compound, symmetry, case, functional, ballistic conductance per area (across the (111) plane) [×10¹⁵ S/m²]
Y3Os, Pnma, "r2SCAN structure, axes c < a < b", r2SCAN+SOC, 0.192